DFT results

* BaAl$_2$Ga$_2$O$_7$ [P6$_3$/m]: MACE-MPA-0 (machine-learned potential) ΔH$_f$ -2.68 eV atom⁻¹
* TaCu4Zn5 [P4/mmm], neutral Cu-on-Ta antisite, 40-atom cell: r²SCAN average outward breathing displacement of the defect's nearest neighbours -0.080 Å, largest atomic shift in the host crystal 0.159 Å
* RhIrB$_2$O$_6$ [R$\bar{3}$], Pt$_{Ir}$, 1 of 4 replaced: HSE06 total magnetic moment per cell 1 μ_B, largest single-site spin moment (m$_{max}$) 0.586 μ_B
* MgLaPd$_4$In$_2$ [R$\bar{3}$m]: PBEsol ΔH$_f$ -0.68 eV atom⁻¹
* Zr$_2$Rh$_2$Ag [P4/mbm]: HSE06 calculated electronic band gap 0.00 eV
* delafossite CuAlO$_2$ [R$\bar{3}$m], Sn$_{Al}$, 1 of 13 replaced: HSE06 calculated largest energy gap near the Fermi level 2.827 eV, calculated gap between the highest occupied and lowest unoccupied levels 0.000 eV
* ordered In$_{0.375}$Ga$_{0.125}$Al$_{0.5}$Sb [Pm]: r²SCAN a 7.735 Å, cell parameter along the b axis 4.464 Å, c-axis lattice parameter 14.80 Å
* NaNpCO$_5$ [Pmn2$_1$]: r2SCANh calculated gap between the highest occupied and lowest unoccupied levels 3.249 eV, largest single-site spin moment (m$_{max}$) 2.156 μ_B
* Ba$_5$Sr$_4$Mg (101) surface [P4/mmm], film thickness 12.9 Å: BEEF-vdW calculated electronic band gap 0.00 eV
* Fe$_7$Rh [Im$\bar{3}$m]: PBEsol a 5.699 Å
* La$_2$Au$_4$AgGa$_3$ [C222], Si$_{Ga}$ (4-fold site), 1 of 9 replaced: PET-OMat-S (machine-learned potential) substitution energy 0.14 eV
* Co3PdNi6 [P21/m]: PBEsol min. internuclear distance 2.383 Å